DFT results

Calculations on a rutile cell of 12 TiO₂ formula units with 1 Ti replaced with Ca and 1 O atom removed (most favorable arrangement found, cell and ions relaxed, space group Pm, axes referred to ideal rutile, a ≤ b) with PBEsol on r2SCAN+rVV10 geometries (remark: not checked against measurements; the rutile cell is partly reconstructed; the rutile cell can't hold a distortion that may lower it) yield a mean Z*_aa(O) of -2.82 e, an average Born effective charge of O along the b axis of -2.82 e and a ⟨Z*_cc⟩ of O of -3.34 e.
Calculations on a recoiling O atom in HfO2 (monoclinic baddeleyite structure, axes a < b < c, β = 99°, bonded to 3 Hf, 192-atom cell at 0 K, kicked along [-1 -0.35 0.36], 68° from pointing at a bonded neighbour, on a line that passes 0.8 Å from the Hf atom 3.5 Å ahead, one trajectory after a recoil of 35.7 eV) with RPBE on r2SCAN geometries (remark: not checked against measurements) yield a trajectory maximum of E_pot − E_pot(perfect crystal) of 24.34 eV.
Calculations on an O atom (bonded to 1 In and 2 Ga; 3.84 Å from the defect) at interstitial H (charge +1; as a hydroxyl; nearest metals Zn at 2.5 Å, Ga at 2.7 Å, In at 2.8 Å, Zn at 2.9 Å and Zn at 3.0 Å) in amorphous InGaZnO4 of low density (5.53 g/cm³) with DFT (r2SCAN) (remark: such values missed their lab check; a learned potential made the glass) yield a NQCC C_Q for ¹⁷O of 5.40 MHz and an asymmetry parameter of the nuclear quadrupole interaction of 0.20.
With optB88-vdW//rev-vdW-DF2, we obtain for the reaction AlH3(N(CH3)3)* → AlH3* + N(CH3)3* on Al/Ni-terminated NiAl(110) precovered with 1.2 acac per nm² (1.64 nm² cell, acac: acetylacetonate) (remark: the same calculation in rev-vdW-DF2 missed its lab check on clean surfaces' barriers; only an estimate, as no saddle converged; the clean surface's cell may differ in width; the clean surface's value is doubtful) an E_TS(covered) − E_TS(clean), both relative to the gas phase of -0.12 eV.